Simulation summary

LaBiAl2O6 (R3, no. 146) by HSE -> calculated band gap 4.61 eV
Na5PS4Br2 (Amm2, no. 38) by DD-RSH-CAM with spin-orbit coupling -> calculated band gap 5.44 eV
Rb2CaH4 (I4/mmm) by DD-RSH-CAM with spin-orbit coupling -> calculated band gap 6.22 eV
wurtzite-derived Zn3MoN4 by HSE -> calculated band gap 3.29 eV